Calculated properties

RPBE//rev-vdW-DF2 gives the reaction Al(CH3)2Cl* → Al(CH3)2* + Cl* on Al/Ni-terminated NiAl(110) precovered with 12.8 Al per nm² (0.94 nm² cell) (remark: an adsorbed state may be short-lived; the surface itself rearranges; further bonds break past the saddle) a reverse activation barrier from the separately adsorbed products of 0.21 eV. LAK on r²SCAN geometries predicts that an O atom (neighbours Ga at 1.93 Å (which has 4 O), Ga at 1.95 Å (3 O), Zn at 2.01 Å (4 O), In at 2.55 Å (6 O); 3.16 Å from the defect) at interstitial H (charge -1; as H on metal; nearest metals Ga at 1.6 Å, Ga at 1.9 Å, Zn at 3.1 Å, In at 3.1 Å and Ga at 3.4 Å) in amorphous indium gallium zinc oxide with an atomic ratio of In:Ga:Zn = 2:1:2 (remark: such values missed their lab check; a learned potential made the glass; usually not the lowest form at this charge; includes a lasting rearrangement of the glass) has a quadrupole coupling C_Q of ¹⁷O of 4.57 MHz and a field-gradient asymmetry η of 0.14.